{"compound": "strontium aluminum zirconium oxide (SrAl2ZrO6)", "space_group": "R32", "system": "at 16 GPa", "method": "DFT (PBEsol)", "lattice constant a [Å]": 5.141, "lattice constant c [Å]": 12.34, "density [g/cm³]": 5.801, "mean distance to the nearest neighbour [Å]": 1.910, "shortest distance from O to its first shell of neighbours [Å]": 1.815, "longest distance from O to its first shell of neighbours [Å]": 2.050}
{"compound": "TaNbCN", "space_group": "P3m1", "system": "-2.4% uniaxial strain along [0001]", "method": "SCAN", "density of states within about 0.2 eV of the Fermi level [states/eV per atom]": 0.463, "mean Fermi velocity [10⁵ m/s]": 4.062}
{"compound": "InGa3TeSe3", "space_group": "P3m1", "system": "-1.5% biaxial strain in the (0001) plane", "method": "PBE0", "theoretical smallest direct gap [eV]": 2.123}
{"compound": "B1 AlN", "measured": "AlN (wurtzite, P63mc): static permittivity 9.14", "method": "r2SCAN meta-GGA", "static permittivity": 17.9}